crystal & symmetry & method & result \\
\hline
Ac2O2Te & I4/mmm & r2SCAN with spin–orbit coupling & valence spin splitting 0.00 meV; valence spin splitting coefficient α 0.00 eV Å; conduction spin splitting 0.00 meV; conduction spin splitting coefficient α 0.00 eV Å \\
FHLi & Fmmm & r2SCAN with spin–orbit coupling & valence spin splitting 0.00 meV; valence spin splitting coefficient α 0.00 eV Å; conduction spin splitting 0.00 meV; conduction spin splitting coefficient α 0.00 eV Å \\
BKMgO$_3$ & P2$_1$3 & r2SCAN with spin–orbit coupling & valence spin splitting 5 meV; conduction spin splitting 0.00 meV \\
C$_4$H$_6$K$_2$MoO$_{11}$ & P2$_1$ & r2SCAN with spin–orbit coupling & valence spin splitting 0.00 meV; conduction spin splitting 3 meV \\
AsLaOZn & R-3m & r2SCAN with spin–orbit coupling & valence spin splitting 0.00 meV; valence spin splitting coefficient α 0.00 eV Å; conduction spin splitting 0.00 meV; conduction spin splitting coefficient α 0.00 eV Å \\
Sr4Ta2O9 & P-3c1 & r2SCAN with spin–orbit coupling & valence spin splitting 0.00 meV; valence spin splitting coefficient α 0.00 eV Å; conduction spin splitting 0.00 meV; conduction spin splitting coefficient α 0.00 eV Å \\
Cl$_6$KNa$_2$Y & R3 & r2SCAN with spin–orbit coupling & valence spin splitting 21 meV; valence spin splitting coefficient α 0.10 eV Å; conduction spin splitting 22 meV \\
Br$_2$CdCsI & P2$_1$/m & r2SCAN with spin–orbit coupling & valence spin splitting 0.00 meV; valence spin splitting coefficient α 0.00 eV Å; conduction spin splitting 0.00 meV; conduction spin splitting coefficient α 0.00 eV Å \\
Cs$_2$In$_2$O$_{16}$Te$_6$ & P-1 & r2SCAN with spin–orbit coupling & valence spin splitting 0.00 meV; valence spin splitting coefficient α 0.00 eV Å; conduction spin splitting 0.00 meV; conduction spin splitting coefficient α 0.00 eV Å \\
AlCuSSe & Cc & r2SCAN with spin–orbit coupling & valence spin splitting 0.00 meV; valence spin splitting coefficient α 0.08 eV Å; conduction spin splitting 0.00 meV; conduction spin splitting coefficient α 0.07 eV Å \\
Ge$_2$Na$_4$Te$_5$ & P-1 & r2SCAN with spin–orbit coupling & valence spin splitting 0.00 meV; valence spin splitting coefficient α 0.00 eV Å; conduction spin splitting 0.00 meV; conduction spin splitting coefficient α 0.00 eV Å \\
gamma-BeF$_4$Na$_2$ & - & r2SCAN with spin–orbit coupling & valence spin splitting 0.00 meV; valence spin splitting coefficient α 0.00 eV Å; conduction spin splitting 0.00 meV; conduction spin splitting coefficient α 0.00 eV Å \\
Li$_2$N$_6$NaNb$_3$ & C2/m & r2SCAN with spin–orbit coupling & valence spin splitting 0.00 meV; valence spin splitting coefficient α 0.00 eV Å; conduction spin splitting 0.00 meV; conduction spin splitting coefficient α 0.00 eV Å \\
C4H5N5O4 & Pc & r2SCAN with spin–orbit coupling & valence spin splitting 0.00 meV; conduction spin splitting 0.00 meV \\
monoclinic TlKGeS3 & C2/m & r2SCAN with spin–orbit coupling & valence spin splitting 0.00 meV; valence spin splitting coefficient α 0.00 eV Å; conduction spin splitting 0.00 meV; conduction spin splitting coefficient α 0.00 eV Å \\
SSe$_2$ & P1 & r2SCAN with spin–orbit coupling & valence spin splitting 73 meV; conduction spin splitting 50 meV; conduction spin splitting coefficient α 0.27 eV Å \\
Cd$_3$O$_4$Zn & Pmn2$_1$ & r2SCAN with spin–orbit coupling & valence spin splitting 1 meV; valence spin splitting coefficient α 0.14 eV Å; conduction spin splitting 0.00 meV; conduction spin splitting coefficient α 0.06 eV Å \\
O$_4$PSc & P6$_3$mc & r2SCAN with spin–orbit coupling & valence spin splitting 0.00 meV; conduction spin splitting 0.00 meV \\
Ag$_2$RaS$_4$Sn & I222 & r2SCAN with spin–orbit coupling & valence spin splitting 1 meV; conduction spin splitting 0.00 meV \\
Bi$_2$O$_6$ZnZr & R3 & r2SCAN with spin–orbit coupling & valence spin splitting 7 meV; conduction spin splitting 240 meV; conduction spin splitting coefficient α 1.0 eV Å \\
AlAs$_3$Sr$_3$ & Pnma & r2SCAN with spin–orbit coupling & valence spin splitting 0.00 meV; valence spin splitting coefficient α 0.00 eV Å; conduction spin splitting 0.00 meV; conduction spin splitting coefficient α 0.00 eV Å \\
Hg3SnS2F6 & P-3m1 & r2SCAN with spin–orbit coupling & valence spin splitting 0.00 meV; valence spin splitting coefficient α 0.00 eV Å; conduction spin splitting 0.00 meV; conduction spin splitting coefficient α 0.00 eV Å \\
BiBrCdSe$_2$ & C2/m & r2SCAN with spin–orbit coupling & valence spin splitting 0.00 meV; valence spin splitting coefficient α 0.00 eV Å; conduction spin splitting 0.00 meV; conduction spin splitting coefficient α 0.00 eV Å \\
Zr(HPO3)2 & P-3m1 & r2SCAN with spin–orbit coupling & valence spin splitting 0.00 meV; valence spin splitting coefficient α 0.00 eV Å; conduction spin splitting 0.00 meV; conduction spin splitting coefficient α 0.00 eV Å \\